## β-Ga₂O₃, Li_Ga-N_O pair, charge +1, spin 1, on the Ga site with 4 O at a mean 1.84 Å and the O site with 3 Ga at a mean 1.91 Å, about C1 symmetry, nucleus: O with 3 Ga at 1.84 to 1.92 Å, 2.61 Å from the atom with the most spin
HSE06 results
net p spin on the atom (in its PAW sphere): 0.020 electrons

## cubic Y₂O₃ (Ia-3), Ca_Y-Hᵢ pair, charge -1, spin 1/2, on the Y site with 6 O at a mean 2.28 Å, about C1 symmetry, nucleus: O with 4 Y at 2.26 to 2.31 Å and 1 H at 2.51 Å, 2.51 Å from the atom with the most spin
HSE06 results
remark: this charge is never the stable one
net p spin on the atom (in its PAW sphere): 0.044 electrons

## corundum (Al₂O₃), Ga_Al-v_Al pair, charge 0, spin 3/2, about C1 symmetry, nucleus: O with 3 Al at 1.86 to 1.93 Å, 3.28 Å from the atom with the most spin
HSE06 results
remark: a state with opposed spins is lower; the ground state is unsure
net p spin on the atom (in its PAW sphere): 0.636 electrons

## ordered Hf₀.₅Zr₀.₅O₂ (Pc), C_O-Y_Zr pair, polar orthorhombic phase, Hf and Zr in alternate (001) planes, charge 0, spin 1/2, on the O site with 2 Hf and 1 Zr at a mean 2.11 Å, about C1 symmetry, nucleus: O with 1 Zr at 2.00 Å, 1 Hf at 2.05 Å and 1 Y at 2.28 Å, 2.81 Å from the atom with the most spin
HSE06 results
remark: this charge is never the stable one
net p spin on the atom (in its PAW sphere): 0.009 electrons

## h-BN (P63/mmc), Al on B's site next to Be on B's site, at the measured lattice, charge 0, spin 1/2, about C1 symmetry, nucleus: Be with 3 N at 1.54 to 1.59 Å, part of the defect, 1.59 Å from the atom with the most spin
HSE06 results
net p spin on the atom (in its PAW sphere): 0.002 electrons

## orthorhombic HfO₂ (Pca2₁), La_Hf-Y_Hf pair, charge -1, spin 1/2, about C1 symmetry, nucleus: O with 1 O at 2.12 Å, 3 Hf at 2.18 to 2.23 Å and 1 Y at 2.40 Å, 2.12 Å from the atom with the most spin
HSE06 results
remark: this charge is never the stable one; the electron may be partly the host's own
net p spin on the atom (in its PAW sphere): 0.308 electrons

## rutile SnO2 (P42/mnm), Zn on Sn's site, charge -1, spin 1/2, about Cs symmetry, nucleus: O with 2 Sn at 2.13 to 2.16 Å and 1 Zn at 2.28 Å, with the most spin
HSE06 results
net p spin on the atom (in its PAW sphere): 0.724 electrons

## AlN, Mg_Al-Zr_Al pair, charge -1, spin 1/2, about Cs symmetry, nucleus: N with 3 Al at 1.86 to 1.87 Å and 1 Zr at 2.25 Å, 2.25 Å from the atom with the most spin
HSE06 results
net p spin on the atom (in its PAW sphere): 0.004 electrons

## monoclinic ZrO2 (P21/c), Si on Zr's site next to Sr on Zr's site, charge -1, spin 1/2, about C1 symmetry, nucleus: O with 1 Si at 1.69 Å, 1 Zr at 2.18 Å and 1 Sr at 2.56 Å, 2.11 Å from the atom with the most spin
HSE06 results
remark: this charge is never the stable one
net p spin on the atom (in its PAW sphere): 0.258 electrons

## GaN, Li_Ga-v_N pair, charge 0, spin 1/2, about Cs symmetry, nucleus: N with 4 Ga at 1.91 to 1.98 Å, 1.91 Å from the atom with the most spin, mean of 2 alike
HSE06 results
remark: this charge is never the stable one
net p spin on the atom (in its PAW sphere): 0.026 electrons

## low quartz (SiO₂), Ge_Si-Liᵢ pair, charge 0, spin 1/2, about C1 symmetry, nucleus: O with 1 Si at 1.61 Å, 1 Li at 1.83 Å and 1 Ge at 2.01 Å, 2.01 Å from the atom with the most spin
HSE06 results
remark: this charge is never the stable one
net p spin on the atom (in its PAW sphere): 0.151 electrons

## c-In₂O₃, point defect Cd_In, charge 0, spin 1/2, on the In site with 6 O at a mean 2.19 Å, about C2 symmetry, nucleus: O with 3 In at 2.15 to 2.20 Å and 1 Cd at 2.25 Å, 2.82 Å from the atom with the most spin, mean of 2 alike
HSE06 results
net p spin on the atom (in its PAW sphere): 0.137 electrons